DFT results

SCAN gives Nb3TiSi2Sn2 (P-6m2) (remark: doubtful: it includes the strain energy of another functional's geometry) an energy relative to the P3m1 order of 0.187 meV/atom.